With LAK on r2SCAN geometries, we obtain for an O atom (neighbours Ga at 1.80 Å (which has 3 O), Ga at 1.96 Å (4 O), Zn at 2.13 Å (5 O); 2.98 Å from the defect) at an O vacancy holding one H (charge -1; as H on metal; the missing O was bonded to 2 In, 1 Ga and 1 Zn; nearest metals Zn at 1.9 Å, Ga at 2.0 Å, In at 2.6 Å, In at 2.8 Å and Ga at 3.2 Å) in a-InGaZnO₄ (low density, 5.53 g/cc) (remark: such values missed their lab check; a learned potential made the glass; metals trap two of the electrons, and in HSE06 such forms are almost never as stable as charge +1) a C_Q(¹⁷O) of 4.49 MHz and an EFG tensor asymmetry of 0.77.
Calculations on an O atom (bonded to 3 In and 1 Ga; 2.66 Å from the defect) at interstitial H (charge +1; as a hydroxyl; nearest metals Ga at 2.4 Å, In at 2.7 Å, Ga at 2.8 Å, In at 2.9 Å and In at 3.1 Å) in amorphous indium-gallium oxide (1:1 In:Ga) with LAK on r2SCAN geometries (remark: such values missed their lab check; a learned potential made the glass; includes a lasting rearrangement of the glass) yield a C_Q(¹⁷O) of 1.45 MHz.
With HSE06 on r2SCAN geometries, we obtain for an O atom (bonded to 2 In and 2 Zn; 2.82 Å from the defect) at an O vacancy holding one H (charge +1; as H on metal; the missing O was bonded to 3 In and 1 Ga; nearest metals Ga at 1.8 Å, In at 2.2 Å, In at 2.3 Å, In at 2.3 Å and In at 3.4 Å) in amorphous multicomponent oxide with In, Ga and Zn cations in a mole ratio of 5:1:3 (remark: such values missed their lab check; a learned potential made the glass; the sign means little, as η is near 1) a C_Q(¹⁷O) of 2.61 MHz.
With LAK on r2SCAN geometries, we obtain for an O atom (bonded to 3 In and 1 Zn at 1.98 to 2.31 Å) in amorphous multicomponent oxide with In, Ga and Zn cations in a mole ratio of 2:1:1 (quenched structure 7, no defects) (remark: such values missed their lab check; a learned potential made the glass) a C_Q(¹⁷O) of -2.07 MHz.
With HSE06 on r2SCAN geometries, we obtain for an O atom (bonded to 3 In and 1 Zn; 3.69 Å from the defect) at interstitial H (charge +1; as a hydroxyl; nearest metals Ga at 2.4 Å, Ga at 2.7 Å, In at 2.7 Å, Zn at 2.8 Å and Ga at 2.9 Å) in amorphous In-Ga-Zn oxide (In:Ga:Zn = 2:3:1) (remark: such values missed their lab check; a learned potential made the glass) a C_Q(¹⁷O) of 1.63 MHz.
Calculations on an O atom (bonded to 3 In and 1 Ga; 3.31 Å from the defect) at an O vacancy (charge +2; the missing O was bonded to 2 In and 1 Ga; nearest metals Ga at 2.1 Å, In at 2.4 Å, In at 2.7 Å, Ga at 3.0 Å and Ga at 3.4 Å) in amorphous indium-gallium oxide (1:2 In:Ga) with HSE06 on r2SCAN geometries (remark: such values missed their lab check; a learned potential made the glass) yield a C_Q(¹⁷O) of 3.23 MHz.
Calculations on an O atom (bonded to 4 Ga; to 3 Ga without the defect; 2.48 Å from the defect) at an O vacancy (charge 0; the missing O was bonded to 3 Ga; nearest metals Ga at 1.4 Å, Ga at 1.5 Å, Ga at 2.3 Å, Ga at 2.7 Å and Ga at 3.4 Å) in amorphous In-Ga oxide (In:Ga = 1:5) with DFT-r2SCAN (remark: such values missed their lab check; a learned potential made the glass; includes a lasting rearrangement of the glass) yield a C_Q(¹⁷O) of -3.79 MHz and an EFG tensor asymmetry of 0.61.
Calculations on an O atom (bonded to 1 In and 3 Zn; 3.02 Å from the defect) at an O vacancy (charge +2; the missing O was bonded to 1 In, 1 Ga and 2 Zn; nearest metals Zn at 2.1 Å, In at 2.5 Å, Ga at 2.6 Å, Zn at 2.7 Å and Zn at 3.5 Å) in amorphous multicomponent oxide with In, Ga and Zn cations in a mole ratio of 4:2:3 with LAK on r2SCAN geometries (remark: such values missed their lab check; a learned potential made the glass; includes a lasting rearrangement of the glass) yield a C_Q(¹⁷O) of 2.14 MHz.